Calculated properties

With HSE06+D3(BJ), we obtain for the (0001) A-type Gd2O3 surface (17.5 Å thin film) a largest atomic spin magnetic moment of 6.849 Bohr magnetons.

Calculations on the (110) surface of Mg2SSe (space group P4/mmm) (13.3 Å film) with r²SCAN+rVV10 yield an electron affinity of 2.80 eV.

With LAK, we obtain for HfSnSi2O8 (space group #119) (remark: doubtful: it includes the strain energy of another functional's geometry) an enthalpy of mixing ΔH_mix from the I41/amd end members HfSiO4 and SnSiO4 of -3.636 meV atom⁻¹.

Calculations on the (11-20) BiSb surface (space group #160) (11.1 Å thin film) with WC (remark: doubtful: it includes the strain energy of another functional's geometry) yield a surface energy γ of 0.45 J/m2.

With MACE-MPA-0 (machine-learned potential), we obtain for the (10-10) SmTe surface (space group #194) (3.8 Å thin film) a surface energy γ of 0.55 J/m2.

Calculations on LaScTa2O8 (space group I-4) with MACE-MPA-0 (machine-learned potential) yield a volume of 12.9 Å³ per atom.

With HSE06@PBE, we obtain for Li2BrCl (space group #74) a theoretical largest gap near E_F of 6.500 eV and a theoretical energy separation between the highest filled and lowest empty states of 6.500 eV.

Calculations on ScSbSeTe2 (space group #160) with rVV10 yield a lowest q = 0 optical phonon frequency ν_opt (minus sign if imaginary) of 46.78 1/cm.